Computed values

Q: What does r²SCAN give for ZnAuTi$_{4}$ (P4/mmm, No. 123)?
A: The bulk modulus K is 134 GPa.

Q: What does r²SCAN give for In$_{6}$Y$_{11}$Si$_{4}$ (I4/mmm, No. 139)?
A: The 11 component of the elastic stiffness tensor in Voigt notation is 135 GPa, the 12 component of the elastic stiffness tensor in Voigt notation is 45.1 GPa, the 13 component of the elastic stiffness tensor in Voigt notation is 36.6 GPa, the 33 component of the elastic stiffness tensor in Voigt notation is 124 GPa, the 44 component of the elastic stiffness tensor in Voigt notation is 40.7 GPa and the 66 component of the elastic stiffness tensor in Voigt notation is 50.8 GPa.

Q: What does r²SCAN give for Au$_{3}$Ir$_{2}$Zr$_{3}$ (P$\bar{6}$2m, No. 189)?
A: The orbital-resolved DOS at E$_{F}$ for Zr 4d (eV⁻¹ per Zr atom) is 0.76, the orbital-resolved DOS at E$_{F}$ for Ir 5d (eV⁻¹ per Ir atom) is 0.27 and the orbital-resolved DOS at E$_{F}$ for Au 5d (eV⁻¹ per Au atom) is 0.11.

Task: estimate the r²SCAN result for RuTiGe (Ima2, No. 46).
Answer: E$_{form}$ -0.72 eV atom⁻¹

Task: estimate the r²SCAN result for Al$_{4}$GaCu (C2/m, No. 12).
Answer: zz component of the Cu electric-field-gradient tensor in its principal axis system 0.69 ×10²¹ V/m², EFG asymmetry parameter η at the Cu site 1, absolute value of eQV_zz/h at the copper nucleus 3.69 MHz, highest Cu NQR frequency 2.13 MHz, zz component of the Ga electric-field-gradient tensor in its principal axis system -3.31 ×10²¹ V/m² and EFG asymmetry parameter η at the Ga site 0.81

Task: estimate the r²SCAN result for Ir$_{3}$Rh$_{2}$Cr$_{4}$ (C2/m, No. 12).
Answer: electronic DOS at the Fermi energy 0.86 per eV per atom

Task: estimate the r²SCAN result for LaFe2In (Pmma).
Answer: zz component of the La electric-field-gradient tensor in its principal axis system 2.67 ×10²¹ V/m², EFG asymmetry parameter η at the La site 0.29, absolute value of eQV_zz/h at the lanthanum nucleus 13.3 MHz, highest La NQR frequency 2.83 MHz, zz component of the In electric-field-gradient tensor in its principal axis system 3.95 ×10²¹ V/m² and EFG asymmetry parameter η at the In site 0.86

Task: estimate the r²SCAN result for PdSrO$_{2}$ (Cmme, No. 67).
Answer: electronic DOS at the Fermi energy 0.38 per eV per atom